Calculated properties

| Crystal | System | Theory | Remark | Optical dielectric constant normal to the c-axis | ε$_∞$ parallel to c |
|---|---|---|---|---|---|
| Zn and Ta co-doped wurtzite GaN (16.7% and 8.33% of cation sites, respectively) | stress-free, one quasi-random Ga36Zn8Ta4N48 cell | r²SCAN+rVV10 | this method missed its lab check | 5.80 | 6.01 |